Calculated properties

| crystal | symmetry | functional | minimum optical phonon frequency ω$_{min}$ at the Γ point (imaginary modes negative) [cm^-1] |
|---|---|---|---|
| MnNdOTe$_2$ | No. 12 | PET-OMat-S (machine-learned potential) | 45.04 |
| NaAlS$_2$ (sodium aluminum sulfide) | No. 166 | PET-OMat-S (machine-learned potential) | -111.3 |
| intermetallic VFePdNi | No. 10 | SevenNet-0 (machine-learned potential) | 35.44 |
| AuCu3Sn4 | P-3m1 | PET-MAD-S 1.6 (machine-learned potential) | 50.41 |
| PbCdSSe | No. 160 | PET-OMAD-S (machine-learned potential) | 65.02 |
| Sn$_2$Ge$_{11}$Si | No. 160 | PET-MAD-S 1.6 (machine-learned potential) | 25.86 |
| Fe$_5$Si (iron silicide) | No. 65 | PET-OMat-S (machine-learned potential) | 122.7 |
| Ir$_3$GaGe$_2$ (iridium gallium germanide) | No. 191 | DFT-PBEsol | -129.6 |
| Cu3HgTe4 | P-43m | SevenNet-l3i5 (machine-learned potential) | 40.93 |
| intermetallic IrNiCu$_3$Al$_5$ | No. 8 | PET-OMat-S (machine-learned potential) | 94.53 |
| RbSeO$_2$F | No. 11 | SevenNet-0 (machine-learned potential) | 33.47 |
| intermetallic Au$_7$Al | No. 139 | EAM (force field) | 53.03 |
| Y$_2$ZnGeN$_4$ | No. 121 | PET-OMat-S (machine-learned potential) | 132.2 |
| intermetallic NbCo$_3$Al$_2$ | No. 123 | SevenNet-0 (machine-learned potential) | 76.78 |
| C$_6$N$_6$O$_3$ | No. 14 | r2SCAN+D3(BJ) | 17.54 |
| Sc$_4$GeSe$_3$ | No. 65 | DFT-PBEsol | 92.07 |